compound, system, functional, remark, result
gas-phase reaction SiF3CH3 → CH3F + SiF2, -, transition-state theory on CCSD(T)//PBE0-D3(BJ) with Lindemann falloff, the same calculation in ωB97M-V missed its lab check on main-group rates, log10 of the pressure-dependent rate constant in s⁻¹ at 300 °C and 100 Pa of N2 -33.5
C migration toward the interior of Al3Sc at its Al/Sc-terminated (111) facet, "from the most stable adsorbed state of C to its most stable absorbed state at depth ≤ 2.15 Å, at 1.1 atoms/nm²", rev-vdW-DF2 + harmonic transition-state theory, not checked against measurements, log₁₀(k/s⁻¹) at 200 °C 5.7; log₁₀(k/s⁻¹) at 300 °C 6.9; log₁₀(k/s⁻¹) at 400 °C 7.8